Simulation summary

According to HSE06 on r2SCAN+rVV10 geometries, antipolar orthorhombic (Pbca) Hf0.5Zr0.5O2 with Ga on 12.5% of the cation sites and compensating vacancies on 3.12% of the O sites (clamped to the polar phase's (111) plane at -2% biaxial strain, in its own lowest orientation, one quasi-random Hf14Zr14Ga4O62 cell) (remark: not checked against measurements) has a calculated band gap (counting any defect levels) of 5.50 eV.
At the HSE06 on r2SCAN+rVV10 geometries level, wz-GaN:Li,Ta with 4.17% Li and 4.17% Ta as percentages of all cation sites (zero pressure, single Ga44Li2Ta2N48 SQS realization, uniform (no nucleation or domain walls) switching through the layered hexagonal structure) shows a calculated band gap (at the transition state) of 2.56 eV.
According to HSE06 on r2SCAN+rVV10 geometries, the α-PbO2 phase of TiO2 with 1 Pb substituting for Ti and 2 F for O per 16-formula-unit cell (most favorable arrangement found, P1 symmetry, no external stress) (remark: not checked against measurements; the α-PbO2-type cell is partly reconstructed; the α-PbO2-type cell's phonons weren't tested) has a calculated band gap of 2.64 eV.
At the HSE06 on r2SCAN+rVV10 geometries level, wz-Al0.75Sc0.25N:Ca,Si with 2.08% Ca and 2.08% Si as percentages of all cation sites (zero pressure, single Al34Sc12SiCaN48 SQS realization, uniform (no nucleation or domain walls) switching through the layered hexagonal structure) shows a calculated band gap (at the transition state) of 3.22 eV.
According to PBEsol, antipolar orthorhombic Pbca HfO2 with a potassium cation fraction of 6.25% and a compensating oxygen-vacancy concentration of 4.69% of O sites (unstressed, disorder represented by a single Hf30K2O61 quasirandom cell) (remark: not checked against measurements) has a calculated band gap (counting any defect levels) of 3.87 eV.
According to DD-PBE0 on r2SCAN+rVV10 geometries, In/Ta-substituted BaTiO3 in the perovskite structure (1 Ti-site In and 1 Ti-site Ta per 8 f.u.) (lowest-energy arrangement identified, zero stress, space group Cm (No. 8)) (remark: not checked against measurements) has a calculated band gap of 3.76 eV.
According to HSE06 on r2SCAN+rVV10 geometries, wz-AlN:Zn,Si with 16.7% Zn and 16.7% Si as percentages of all cation sites (film orientation (0001), +3% biaxial strain, single quasi-random Al32Zn8Si8N48 supercell, lowest unconstrained path located for switching 48 formula units) has a calculated band gap (at the transition state) of 3.48 eV.
At the HSE06 on r2SCAN+rVV10 geometries level, Pca2₁ ZrO2 with 6.25% La on cation sites, compensated by vacancies on 1.56% of O sites (biaxially strained (-2%) (001) film, single Zr30La2O63 SQS, coherent polarization reversal, O-crossing path through Pbcm (cation planes traversed)) shows a calculated band gap (at the transition state) of 4.85 eV.